| Compound | Space group | System | Method | Remark | Result |
|---|---|---|---|---|---|
| cristobalite-like GeSe₂ | I4̄2d | interstitial Pd atom | r2SCAN+rVV10 with HSE06 band edges | a lower state may be missing; less sure for a partly filled d or f shell; a charge may not be stable | transition level above valence band (+2/+1) 0.10 eV; transition level below conduction band (+2/+1) 2.28 eV |
| near-interface Se vacancy with one extra O atom in the a-Al₂O₃/1L WSe₂ stack | - | interface 1, 1.6 Å deep in the monolayer WSe₂ | HISS | one site in one model; includes a wider rearrangement of the stack; an unsure charge correction; the same calculation in HSE06 missed its lab check | transition level above valence band of monolayer WSe2 (0/-2) 1.71 eV; transition level above valence band of monolayer WSe2 (-2/-3) 1.71 eV |
| a-InGaZnO₄ terminated by OH at an areal density of 6.9 nm⁻² | - | band of the Ga-O stretch of OH bonded to Ga (one mode per cell) at the reacting site before the step O-H* + Si2Cl6 → O-Si(SiCl3)Cl2* + HCl (SiCl3 = trichlorosilyl), 1.2 nm² per periodic cell | r2SCAN+rVV10 | one small patch, and a learned potential made the glass | mean length of the stretching bonds 1.789 Å; Cartesian force constant between the bond's two atoms (along the bond) 19.9 eV/Å² |
| bare Ir(111) facet | - | reaction WF6 → WF5* + F* (dissociative adsorption), in-plane supercell area 1.02 nm² | rev-vdW-DF2//r2SCAN+rVV10 | not checked against measurements | adsorption energy before reaction (negative if bound) -0.25 eV; reaction energy (from the separated reactants to the product) 0.48 eV; reaction energy (from the separated reactants to the product, at the best site found) 0.38 eV |
| reaction Ru(dmbd)(CO)3(g) + Al(C2H5)3(g) → RuAl(s) + dmbd(g) + 3 C2H4(g) + 3 CO(g) + 3/2 H2(g) | - | dmbd: 2,3-dimethylbutadiene | r2SCAN+rVV10//rev-vdW-DF2 | this method missed its lab check, putting depositions too far uphill | electronic reaction energy 4.65 eV; reaction free energy with each gas at 1 bar (200 °C) -0.19 eV; reaction free energy with each gas at 1 bar (300 °C) -1.07 eV; reaction free energy with each gas at 1 bar (400 °C) -1.94 eV |
| aqueous [Fe(C6H6NO6)(H2O)2] | - | octahedral, sextet, ligand bound by 1 amine N and 3 carboxyl O; ligand, in any protonation state: nitrilotriacetate | B3LYP-D4/C-PCM with 12 explicit outer waters | - | mean bond length from Fe to the ligand's carboxyl O 1.993 Å; mean bond length from Fe to the ligand's amine N 2.268 Å; mean bond length from Fe to water 2.026 Å; number of hydrogen bonds donated to the outer waters 4; number of hydrogen bonds accepted from the outer waters 5 |
| FeAl intermetallic | Pm3̄m | tensile axis ∥ [111], all other σij = 0 | DFT-r2SCAN | a lower, probably false magnetic state was set aside; run without spin, though a magnetic state lies lower at the highest stress | volume change (at 15% tensile strain) 8.7 % |
| amorphous Ga-Zn-O with Ga:Zn = 2:1 | - | O atom (neighbours Ga at 1.76 Å (which has 4 O), Ga at 1.77 Å (4 O); 3.58 Å from the defect) at an O vacancy (charge +2; the missing O was bonded to 3 Ga and 1 Zn; nearest metals Ga at 2.4 Å, Ga at 2.4 Å, Ga at 2.5 Å, Zn at 2.7 Å and Zn at 3.0 Å), 1 eV line broadening, absolute energy scale set by the measured peak of ZnO | LAK with a full core hole on r2SCAN geometries | not checked against measurements; a learned potential made the glass; includes a lasting rearrangement of the glass | peak cross-section of the O K-edge absorption (1st of 4 peaks) 0.93 Mb; peak cross-section of the O K-edge absorption (2nd of 4 peaks) 0.80 Mb; peak cross-section of the O K-edge absorption (3rd of 4 peaks) 0.81 Mb; peak cross-section of the O K-edge absorption (4th of 4 peaks) 0.44 Mb |
| In-Ga-Zn oxide (amorphous, 3:1:1 metal atomic ratio) | - | In atom (bonded to 5 O; 3.66 Å from the defect) at an O vacancy (charge +2; the missing O was bonded to 2 In and 2 Zn; nearest metals Zn at 2.2 Å, In at 2.5 Å, Zn at 2.6 Å, In at 2.7 Å and Zn at 3.6 Å) | DFT-r2SCAN | such values missed their lab check, which had only other elements; a learned potential made the glass | quadrupole coupling C_Q of ¹¹⁵In -215 MHz; field-gradient asymmetry η 0.58 |
| amorphous In-Zn-O with In:Zn = 1:2 | - | O atom (bonded to 1 In and 3 Zn; 2.67 Å from the defect) at an O vacancy (charge 0; the missing O was bonded to 2 In and 2 Zn; nearest metals Zn at 1.7 Å, In at 2.1 Å, In at 2.1 Å, Zn at 2.7 Å and Zn at 3.3 Å) | LAK on r2SCAN geometries | such values missed their lab check; a learned potential made the glass; it may ionize in a larger cell | quadrupole coupling C_Q of ¹⁷O -1.86 MHz |
| freestanding (112̄0)-oriented film of wurtzite ZnO (P63mc, 10 cation layers thick) | - | 1 × (O → 2 Cl) per face per cell, cell area 29 Å² | r2SCAN+rVV10 | not checked against measurements | mean cation Bader charge in cation layer 1 (counted from the surface, mean of both faces) 1.23 e; mean cation Bader charge in cation layer 2 (counted from the surface, mean of both faces) 1.25 e; mean cation Bader charge in cation layer 3 (counted from the surface, mean of both faces) 1.27 e; mean cation Bader charge in cation layer 4 (counted from the surface, mean of both faces) 1.27 e; mean cation Bader charge in cation layer 5 (counted from the surface, mean of both faces) 1.27 e |
| HfO₂, tetragonal, S.G. P42/nmc, cation sites 3.12% Al and 3.12% P | - | zero pressure, one Hf₃₀AlPO₆₄ SQS | DFT (LDA) | not checked against measurements; the tetragonal cell is distorted, and is tetragonal only on average | mean optical permittivity 5.07 |
| amorphous Ga-Zn-O with Ga:Zn = 1:5 | - | O atom (bonded to 4 Zn at 1.96 to 2.09 Å), melt-quench model no. 7, without defects | LAK on r2SCAN geometries | such values missed their lab check; a learned potential made the glass | quadrupole coupling C_Q of ¹⁷O -1.50 MHz |
| otherwise hydrogen-covered silicon (110) face | - | band of the bend of SiH bonded to three Si (4 modes per cell) at the reacting site after the step PH3(g) → PH2* + H* (at two bonded surface atoms (bare Ge and bare Ge)), 1.3 nm² per periodic cell | r2SCAN+rVV10 | the product may have lower forms | harmonic wavenumber of the band's lowest mode 609 cm-1; harmonic wavenumber of the band's highest mode 661 cm-1 |
| Si(OH)₃-C₆H₅ cluster (modelling a low-k film, as deposited or after a plasma) undergoing Si-C bond cleavage by OH⁻ in water | - | 1 M etchant, 3 more waters treated explicitly, associative channel | LC-ωPBE-D3(BJ)/SMD//B3LYP-D4 | this method missed its lab check; the change with temperature is unreliable; B3LYP-D4 and ωB97M-V disagree, so the saddle may be misplaced | log10 of the Eyring rate per bond in s⁻¹ (80 °C, 1 mol/L of etchant) -6.6 |
| interstitial O near the interface of amorphous Al2O3 on amorphous SiO2 | - | 2.7 Å into the amorphous Al2O3 from interface 1, bonded to 1 Al + 1 Si at charge 0, bonded to 3 Al at charge -2, Fermi level at the VBM of amorphous Al2O3, against O2 molecules | HISS | one site in one model; the defect moves or rebonds away from this site; not checked against measurements | formation energy (charge 0) 1.35 eV |
| potassium adatom on free-standing single-layer 1T-HfSe₂ | - | - | r2SCAN+rVV10 | depends on the cell's size; not checked against measurements | binding energy of the free neutral atom to the sheet (positive if bound) 2.74 eV |
| a 2-atom Nb cluster on Mo(110), with half a layer of O in threefold hollows (2×1) | - | lowest form found, including any reaction with the surface | DFT-PBEsol | the same calculation in r2SCAN+rVV10 missed its lab check; it reacts with the surface, and a lower structure may well be missing; the program warned about an electronic state | binding energy per atom against free atoms (positive if bound) 7.48 eV |
| In-Ga-Zn oxide (amorphous, 2:3:1 metal atomic ratio) | - | O atom (bonded to 1 In, 2 Ga and 1 Zn at 1.83 to 2.42 Å), melt-quench model no. 7, without defects | r2SCAN with semicore states | such values missed their lab check; a learned potential made the glass | quadrupole coupling C_Q of ¹⁷O 4.26 MHz |
| w-AlN | - | Ca-for-Al substitution adjacent to a Ga-for-Al substitution, charge 0, spin 1/2, about C1 symmetry, nucleus: Ga with 4 N at 1.91 to 1.95 Å, part of the defect, 1.95 Å from the atom with the most spin | r2SCAN on HSE06 geometries | - | quadrupole coupling eQVzz/h of ⁶⁹Ga 18.1 MHz; net spin on the atom (in its Voronoi cell) -0.008 electrons |
| bare m-HfO₂(1̄11) surface | - | Cl atom (bonded to 2 Hf of the surface) of reacted SOCl2 (split into ClOS (on Hf and O) and Cl (on Hf)), adsorption density 0.76 nm⁻² | PBEsol ΔSCF on r2SCAN+rVV10 geometries | not checked against measurements; other products may be lower | core-level Cl 2p3/2 binding-energy shift (relative to Cl bonded to S in gaseous SOCl2) -2.77 eV |
| sapphire (Al₂O₃) | - | Hf-for-Al substitution adjacent to a Hf-for-Al substitution, net charge -2 e | DFT-r2SCAN | - | Bader charge of O (one atom 3.0 Å from the defect's centre) -1.62 e; Bader charge of O (mean over 3 atoms 3.1 Å from the defect's centre) -1.62 e; Bader charge of O (mean over 3 atoms 3.6 Å from the defect's centre) -1.64 e; Bader charge of Al (one atom 3.8 Å from the defect's centre) 2.51 e; Bader charge of O (one atom 4.4 Å from the defect's centre) -1.65 e; Bader charge of O (one atom 4.8 Å from the defect's centre) -1.65 e |
| SiC | P63mc | Ta on Si's site at the C core of the basal 90° Shockley partial, 4H polytype, Burgers vector 1/3⟨1-100⟩, line along ⟨11-20⟩, glide plane (0001), core structure: glide set, with the single-period reconstruction, one defect per 12.3 Å of line | DFT-r2SCAN | not checked against measurements | transition level above the bulk valence band (+1/0, at the core) 0.97 eV; transition level above the bulk valence band (0/-1, at the core) 1.37 eV; transition level above the bulk valence band (+1/0, in the bulk) 2.18 eV |
| O vacancy with added S near the amorphous Al₂O₃/amorphous InGa₃Zn₂O₈ interface | - | 0.3 Å into the a-InGa₃Zn₂O₈ from interface 1 | TASK | one site in one model; shallow levels aren't counted; the passivant doesn't stay bonded at the defect; includes a wider rearrangement of the stack; a more oxidized form may be more stable; a charge that is stable in HSE06 wasn't tried in r2SCAN; its depth differs with its charge | stable charge with the Fermi level at the VBM of amorphous InGa3Zn2O8 6 e |
| ZrSiO₄ | I4₁/amd | F-for-O substitution adjacent to a P-for-Si substitution, charge +1, spin 1/2, about Cs symmetry, nucleus: O with 1 Si at 1.64 Å and 2 Zr at 2.15 to 2.29 Å, 2.79 Å from the atom with the most spin, mean of 2 alike | DD-PBE0 on HSE06 geometries | this charge is never the stable one | isotropic ¹⁷O hyperfine coupling a -21.8 MHz; axial ¹⁷O hyperfine coupling b (A∥ = a + 2b) -7.99 MHz; quadrupole coupling eQVzz/h of ¹⁷O -2.68 MHz; net spin on the atom (in its Voronoi cell) 0.052 electrons |
| gaseous ZnMe(OEt) | - | name: ethoxo(methyl)zinc | binary-encounter-Bethe (BEB) theory on Hartree-Fock orbitals with an ωB97M-V threshold | not checked against measurements | total electron-impact ionization cross section at 10 eV 0.0815 Å²; total electron-impact ionization cross section at 12 eV 0.453 Å²; total electron-impact ionization cross section at 15 eV 1.43 Å²; total electron-impact ionization cross section at 20 eV 4.00 Å² |
| polar orthorhombic HfO₂ (space group 29) with cation-site Nd at 6.25% and compensating O vacancies on 1.56% of the O sublattice | - | (001) epitaxial film, biaxial strain of 0%, alloy modelled by one Hf₃₀Nd₂O₆₃ SQS, spatially uniform switching via a tetragonal structure | r2SCAN+rVV10 | the tetragonal structure is distorted | mean travel of the anions relative to the cations 0.531 Å; effective charge of an anion over its travel -1.95 e |
| In-Ga-Zn oxide (amorphous, 1:2:1 metal atomic ratio) | - | O atom (bonded to 3 Ga and 1 Zn at 1.88 to 2.29 Å), melt-quench model no. 8, without defects | LAK on r2SCAN geometries | such values missed their lab check; a learned potential made the glass | quadrupole coupling C_Q of ¹⁷O 3.13 MHz |
| the Σ7 (41-50)[0001] symmetric tilt grain boundary in hcp Zr | - | - | LAK + Landauer transport | the same calculation in r2SCAN missed its lab check; may include another fault beside the boundary; a lower structure may exist; may depend on the cell's size; the boundary changed form in its last relaxation | specific resistance 3.06 fΩ m²; mean electron reflection probability 58.9 %; Landauer conductance per area 0.1925 ×10¹⁵ S/m² |
| regular O atom (as a self-trapping site) near the interface of amorphous HfO2 on amorphous SiO2 | - | interface 2, depth 0.6 Å into a-HfO₂, CN(Hf) = 1, CN(Si) = 1 | DFT-HSE06 | one site in one model | net spin moment (charge state 0) 0.00 μB |
| amorphous Ga-Zn oxide (Ga:Zn = 1:1) | - | Ga atom (bonded to 4 O; 3.13 Å from the defect) at an O vacancy holding two H (charge +2; as one H on metal and a hydroxyl; the missing O was bonded to 2 Ga and 1 Zn; nearest metals Zn at 1.7 Å, Ga at 1.8 Å, Ga at 3.0 Å, Ga at 3.1 Å and Ga at 3.6 Å) | DFT-r2SCAN | not checked against measurements; a learned potential made the glass; includes a lasting rearrangement of the glass; without the cell's charged background, about 0.2 eV higher per unit of positive charge; with the core hole its sign may differ | initial-state Ga 1s binding-energy shift (relative to its element's mean in the defect-free film) 0.91 eV; initial-state Ga 1s binding-energy shift (relative to the same atom without the defect) 0.50 eV |
| InAl₃P₄ (indium aluminum phosphide) | P4̄3m | Ni-for-In substitution, atomically ordered alloy, growth limit most favourable to defect formation, nickel and indium chemical potentials of -0.66 and -0.45 eV, respectively, measured from the elements | r2SCAN with HSE06 band edges | not converged with the cell's size; not checked against measurements | formation energy with Fermi level at valence band top (charge +1) 1.92 eV |